Simulation summary

α-Ta, uniaxial strain ε = -1.2% along [111]
functional: DFT-PBEsol
phonon contribution to the basal-plane electrical resistivity at room temperature: 12.64 μΩ·cm
phonon-induced electrical resistivity in the c direction at room temperature: 12.53 μΩ·cm
electron-phonon mass enhancement parameter λ: 0.958
average distance an electron travels between collisions at room temperature: 3.633 nm
measured: unstrained Ta (Im-3m): resistivity 13.5 μΩ cm (298 K), resistivity 13 μΩ cm (293 K), electron–phonon coupling constant 0.69 (tunnelling)

Pt₃W (space group I4/mmm, no. 139)
functional: DFT-PBEsol
phonon contribution to the basal-plane electrical resistivity at room temperature: 14.69 μΩ·cm
phonon-induced electrical resistivity in the c direction at room temperature: 24.97 μΩ·cm
electron-phonon mass enhancement parameter λ: 0.360
average distance an electron travels between collisions at room temperature: 6.142 nm